Simulation summary

With r2SCAN-D4//ωB97X-D3(BJ), we obtain for the gas-phase dissociative electron attachment e⁻ + HfBr(NMe2)2 → Hf(NMe2)2 + Br⁻ (remark: not checked against measurements) a thermochemical onset at 0 K of 1.62 eV.
With B2GP-PLYP-D3(BJ)//ωB97X-D3(BJ), we obtain for the dissociation of an isolated POI2 molecule into PI2 and O⁻ upon capture of a free electron (remark: not checked against measurements) a thermochemical onset at 0 K of 3.45 eV.